orthorhombic ordered Mg₀.₇₅Zn₀.₂₅Te₀.₂₅Se₀.₇₅ in Imma; PET-OMAD-S (machine-learned potential) (remark: doubtful: the cell and its end members may not have kept one structure); energy of mixing ΔE_mix (reference states: Mg₃ZnTe₄ and Mg₃ZnSe₄, both in space group Cmmm) 26.00 meV/atom